Calculated properties

Crystal, Symmetry, System, Theory, Remark, Result
fluorinated (-111) surface of monoclinic HfO2 with 18.3 F atoms per nm², -, "surface Hf atom (bonded to 5 F and 2 O, and to Cl of the adsorbate; 1.1 Å below the adsorbate-free surface's top heavy atom) beside intact adsorbed AlCl3, 0.76 nm⁻² coverage", r2SCAN on r2SCAN+rVV10 geometries, "the surface is metastable, as it has a lower form; a bond of the surface opens; less sure, as electrons probably drifted into a level that the hole pulls down", "Bader charge of Hf (with the core hole, counting its charge) 2.90 e"
Ta-site Hf in amorphous Cu50Ta50, -, mean value over the sites sampled, r²SCAN, a learned potential made the glass, Bader charge of Hf 1.24 e; Bader volume of Hf 14.5 Å³; magnetic moment of Hf 0 μB; distance from Hf to its nearest atom 2.58 Å
β-Si3N4, -, "complex of a substitutional Hf impurity at the Si site and a N vacancy, charge -1, on the N site with 3 Si at 1.73 Å, atom: Hf with 4 N at 2.05 to 2.79 Å and 2 Si at 2.55 to 2.63 Å, part of the defect", r²SCAN, the vacancy's electrons may be shared out unevenly, Bader charge of Hf (ground state) 2.00 e
wurtzite AlN, P63mc, "complex of a substitutional Hf impurity at the Al site and an Al vacancy, charge -2, atom: Hf with 5 N at 1.93 to 2.49 Å, part of the defect", r²SCAN, -, Bader charge of Hf (ground state) 2.27 e
RuTi, Pm-3m, "vacancy-mediated Hf diffusion, begun from Hf on an Ru site and an Ru vacancy, lowest pair configuration with Hf relocated to an Ti site", r²SCAN, a structure wasn't relaxed in its final electronic state, Bader charge of Hf (in the lowest state) 1.38 e; magnetic moment of Hf (in the lowest state) 0.09 μB; relaxation volume (in the lowest state) 5.3 Å³; shortest Hf-Ru distance (in the lowest state) 2.67 Å; shortest Hf-Ti distance (in the lowest state) 2.85 Å
Mo3Si, Pm-3n, Hf on Mo's site, r²SCAN, -, Bader charge of Hf 1.23 e; magnetic moment of Hf 0 μB; relaxation volume 4.6 Å³; shortest Hf-Mo distance 2.49 Å; shortest Hf-Si distance 2.75 Å
single Hf atom on free-standing monolayer 1H-MoTe2 with a single Mo vacancy, -, as adsorbed, r2SCAN+rVV10, -, Bader charge of Hf 1.66 e; shortest Hf-Te distance 2.82 Å
amorphous HfO2 between TaN(001) electrodes with 4.8 more O per nm², -, Hf atom (bonded to 6 O at 1.97 to 2.37 Å and 1 N at 2.19 Å; 2.2 Å from the defect's centre; 2.7 Å into the amorphous HfO2 from the electrode's outer plane) at an O vacancy (2.0 Å into the amorphous HfO2 from the electrode's outer plane) in a stack, r²SCAN, "one small model of the interface; the stack has a lower, rebuilt form; includes a wider rearrangement of the stack; atoms move off their sites", Bader charge of Hf (ground state) 2.64 e; gain of electrons on the atom with a core hole (in the bands within about 1 eV of the Fermi level) 0.39
"Si0.5Ge0.5(100) with all dimers as OH–Si–Ge–H, alternating in orientation along the row", -, "Hf atom (bonded to 4 N, and to O of the surface) of intact adsorbed Hf(NMe2)4, 0.82 nm⁻² coverage", r2SCAN on r2SCAN+rVV10 geometries, "one random arrangement of the alloy; at best metastable, as a reacted form is lower; less sure, as electrons probably drifted into a level that the hole pulls down", "Bader charge of Hf (with the core hole, counting its charge) 2.38 e; adsorbate's gain of Bader electrons with the core hole (which overstates the charge transfer) 0.20"